crystal  space group  functional  formation energy [eV/atom]
Cu3ZnBeO5  P4_2mc, No. 105  r²SCAN+U  -1.39